Compound  Space group  Functional  ΔH$_f$ [eV atom⁻¹]
Ca2Au2Al  C2/m  r²SCAN  -0.75
PtCu$_2$Sn$_8$  C2/m, No. 12  r²SCAN  0.00
C$_5$H$_5$N$_2$NaO$_4$  P-1, No. 2  r2SCAN+rVV10  -0.43
EuNpP2  R-3m  r²SCAN  -1.50
K2PmErTe4  P2/m  r2SCAN+rVV10  -1.65
Rb3NaZn2H8  P-3m1  r²SCAN  -0.30
C$_7$H$_7$NO$_3$S  P-1, No. 2  r2SCAN+rVV10  -0.14
Ba$_3$Mg$_2$Ag$_2$Au$_4$  P-3m1, No. 164  r²SCAN  -0.56
C$_5$H$_7$N$_3$S  P2$_1$/c, No. 14  r2SCAN+rVV10  -0.04
VMnRu$_2$  P4/mmm, No. 123  r²SCAN  -0.29
cubic perovskite RbPbCl$_3$  Pm-3m, No. 221  r2SCAN+rVV10  -1.73
RbLuSe$_2$  P6$_3$/mmc, No. 194  r2SCAN+rVV10  -1.97